Simulation summary

1. gas-phase dissociation C4F10⁻ (much stretched) → n-C4F9⁻ + F, parent molecule: decafluorobutane: ωB97M-V//ωB97X-D3(BJ) (remark: not checked against measurements) energy change on dissociation at 0 K 3.19 eV
2. gas-phase dissociation GaMeBr2⁻ → GaBr2⁻ + CH3: ωB97M-V//ωB97X-D3(BJ) (remark: not checked against measurements) energy change on dissociation at 0 K 1.21 eV
3. gas-phase dissociation Hacnac⁺ → acnac⁺ (rearranged) + H, parent molecule: 4-methylamino-3-penten-2-one, acnac: the neutral radical of the 4-methylamino-3-penten-2-onato ligand: ωB97M-V//ωB97X-D3(BJ) (remark: not checked against measurements) energy change on dissociation at 0 K 2.48 eV
4. reaction PbOCl2⁺(g) → PbCl2(g) + O⁺(g): ωB97M-V//ωB97X-D3(BJ) (remark: not checked against measurements) energy change on dissociation at 0 K 4.78 eV
5. gas-phase fragmentation of the GaOCl⁻ anion to Cl⁻ and neutral GaO: ωB97M-V//ωB97X-D3(BJ) (remark: not checked against measurements) energy change on dissociation at 0 K 1.84 eV
6. gas-phase dissociation Ir(MeCp)(C2H4)2⁺ → Ir(MeCp)(C2H4) + C2H4⁺: ωB97M-V//ωB97X-D3(BJ) (remark: not checked against measurements) energy change on dissociation at 0 K 5.45 eV
7. gas-phase fragmentation of the RhCl(CO)⁻ anion to Cl⁻ and neutral Rh(CO): ωB97M-V//ωB97X-D3(BJ) (remark: not checked against measurements) energy change on dissociation at 0 K 2.41 eV
8. the gas-phase dissociation ZnMe(hfac)⁻ → ZnMe⁻ + hfac, hfac: hexafluoroacetylacetonato: ωB97M-V//ωB97X-D3(BJ) (remark: not checked against measurements) energy change on dissociation at 0 K 5.42 eV
9. reaction C2F4⁺(g) → C2F3(g) + F⁺(g), parent molecule: tetrafluoroethylene: ωB97M-V//ωB97X-D3(BJ) (remark: not checked against measurements) energy change on dissociation at 0 K 13.15 eV
10. gas-phase dissociation GeMe2F2⁺ → GeMe2F + F⁺: ωB97M-V//ωB97X-D3(BJ) (remark: not checked against measurements) energy change on dissociation at 0 K 12.60 eV
11. gas-phase dissociation GaH2(NMe3)⁻ → GaH(NMe3) + H⁻: ωB97M-V//ωB97X-D3(BJ) (remark: not checked against measurements) energy change on dissociation at 0 K 1.74 eV
12. reaction MoF3Cl⁺(g) → MoF2Cl(g) + F⁺(g): ωB97M-V//ωB97X-D3(BJ) (remark: not checked against measurements) energy change on dissociation at 0 K 12.56 eV
13. gas-phase fragmentation of the ZnCl(NSi2H6)⁻ anion to Cl⁻ and neutral Zn(NSi2H6): ωB97M-V//ωB97X-D3(BJ) (remark: not checked against measurements) energy change on dissociation at 0 K 1.99 eV
14. the gas-phase dissociation Ti(NMe2)(OH)⁻ → Ti(NMe2)⁻ + OH: ωB97M-V//ωB97X-D3(BJ) (remark: not checked against measurements) energy change on dissociation at 0 K 4.89 eV
15. the gas-phase dissociation MoH(CO)⁺ → MoH⁺ + CO: ωB97M-V//ωB97X-D3(BJ) (remark: not checked against measurements) energy change on dissociation at 0 K 1.34 eV
16. the gas-phase dissociation HfCpBr⁻ → HfCp + Br⁻: ωB97M-V//ωB97X-D3(BJ) (remark: not checked against measurements) energy change on dissociation at 0 K 2.17 eV
17. the gas-phase dissociation Pt(CO)2(PH3)⁻ → Pt(CO)(PH3)⁻ + CO: ωB97M-V//ωB97X-D3(BJ) (remark: not checked against measurements) energy change on dissociation at 0 K 1.51 eV
18. SF5⁻ formation by gas-phase elimination of atomic F from SF6⁻: ωB97M-V//ωB97X-D3(BJ) (remark: not checked against measurements; unsure, as CCSD(T) disagrees; may be wrong, to judge by measurements) energy change on dissociation at 0 K 1.71 eV
19. gas-phase dissociation FeCpH(CO)⁻ → FeH(CO) + Cp⁻: ωB97M-V//ωB97X-D3(BJ) (remark: not checked against measurements) energy change on dissociation at 0 K 2.34 eV
20. gas-phase dissociation SiH(NMe2)3⁺ → Si(NMe2)3 + H⁺: ωB97M-V//ωB97X-D3(BJ) (remark: not checked against measurements) energy change on dissociation at 0 K 10.08 eV
21. the gas-phase dissociation SiCl3(OMe)⁺ → SiCl2(OMe) + Cl⁺: ωB97M-V//ωB97X-D3(BJ) (remark: not checked against measurements) energy change on dissociation at 0 K 7.28 eV
22. gas-phase dissociation As(OEt)⁺ → As⁺ + OEt: ωB97M-V//ωB97X-D3(BJ) (remark: not checked against measurements; an atom's spin-orbit lowering may be too small; a structure keeps a stray imaginary mode) energy change on dissociation at 0 K 4.51 eV
23. Pt(O2CH)⁺ + O2CH dissociation channel of isolated Pt(O2CH)2⁺: ωB97M-V//ωB97X-D3(BJ) (remark: not checked against measurements) energy change on dissociation at 0 K 3.77 eV
24. gas-phase dissociation InMe(SH)⁻ → In(SH)⁻ + CH3: ωB97M-V//ωB97X-D3(BJ) (remark: not checked against measurements) energy change on dissociation at 0 K 2.32 eV
25. gas-phase dissociation ZnH(NEtMe)⁺ → ZnH + NEtMe⁺ (rearranged): ωB97M-V//ωB97X-D3(BJ) (remark: not checked against measurements) energy change on dissociation at 0 K 0.73 eV
26. gas-phase dissociation GeEtCl3⁺ → GeEtCl2⁺ + Cl: ωB97M-V//ωB97X-D3(BJ) (remark: not checked against measurements) energy change on dissociation at 0 K 1.40 eV
27. the gas-phase dissociation SnMe(OMe)⁻ → Sn(OMe) + CH3⁻: ωB97M-V//ωB97X-D3(BJ) (remark: not checked against measurements) energy change on dissociation at 0 K 3.10 eV
28. the gas-phase dissociation TaHF4⁻ → TaHF3⁻ + F: ωB97M-V//ωB97X-D3(BJ) (remark: not checked against measurements) energy change on dissociation at 0 K 5.98 eV
29. gas-phase dissociation ZnCl(hfac)⁻ → Zn(hfac) + Cl⁻, hfac: hexafluoroacetylacetonato: ωB97M-V//ωB97X-D3(BJ) (remark: not checked against measurements) energy change on dissociation at 0 K 3.12 eV
30. loss of Cl⁻ from gaseous AgCl⁻ leaving a neutral Ag atom: ωB97M-V//ωB97X-D3(BJ) (remark: not checked against measurements) energy change on dissociation at 0 K 1.15 eV
31. gas-phase dissociation InMe2(OiPr)⁺ → InMe(OiPr) + CH3⁺: ωB97M-V//ωB97X-D3(BJ) (remark: not checked against measurements) energy change on dissociation at 0 K 4.31 eV
32. the gas-phase dissociation Si(NsBu2)⁻ → Si⁻ + NsBu2: ωB97M-V//ωB97X-D3(BJ) (remark: not checked against measurements; a ground state's spin is unsure) energy change on dissociation at 0 K 2.67 eV